First-principles data

loss of a neutral Ga atom on electron ionization of gaseous Ga(CF3) to leave CF3⁺ and 2 free electrons by r2SCAN-D4//ωB97X-D3(BJ) (remark: not checked against measurements) -> thermodynamic threshold (T = 0 K) 11.70 eV
amorphous SiO2 film surface with an areal OH density of 4.1/nm², reaction O-[C6H12BO2]* + MoCl5 → O-MoCl4* + [C6H12BO2]Cl at a full inhibitor layer of pinacolborane (bound by HBpin + H* → BC6H12O2* + H2; 2.8 per nm²), in-plane cell area 1.45 nm², pressure of the gas 10 Pa by transition-state theory on rev-vdW-DF2//r2SCAN+rVV10 (remark: not checked against measurements; one patch of a glass that a learned potential made; the reference layer relaxed to a lower form; the slab has a lower form; with estimated vibrations) -> Arrhenius activation energy for reaction from the adsorbed state (400 °C) 2.16 eV, log10(k/s⁻¹) from the adsorbed state at 400 °C -4.0, log10 of the reverse rate constant in s⁻¹ at 400 °C 8.0, log10 of the fraction of impinging molecules that react at 400 °C -17.2